First-principles data

* Ag$_2$Se (Pnma), (010)-oriented surface, 4.8-Å-thick slab: HISS+SOC computed smallest direct gap 3.262 eV; vs experiment: bulk Ag2Se (orthorhombic, P212121): band gap = 0.15 eV
* Co$_2$NiAl$_3$ (P3m1), neutral cobalt-on-nickel antisite (CoNi), 54-atom simulation cell: r2SCAN mean outward shift of the defect site's first shell of neighbours -0.005 Å
* InGa$_3$As$_4$ (Amm2): PBEsol energy of mixing from InAs and GaAs in the P42/mnm structure 17.27 meV/atom
* InCdTiCl$_6$ (P312), (11$\bar{2}$0)-oriented surface, 6.6-Å-thick slab: r2SCAN ionization energy 5.18 eV
* Ba$_2$La$_4$As$_3$N$_2$ (I4/mmm), (101)-oriented surface, 14.3-Å-thick slab: r2SCAN+SOC work function 1.65 eV
* Al3B3P4As2 (Cm), Ga substituting for B (next to 1 As and 3 P), 1 in 6: HSE06 substitution energy -1.32 eV
* In$_2$Ga$_2$N$_3$As (R3m): LDA density of states within about 0.4 eV of the Fermi level 0.076 states/eV per atom
* LaZrSbO$_6$ (P312), (11$\bar{2}$0)-oriented surface, 5.4-Å-thick slab: PBEsol surface energy 1.07 J/m2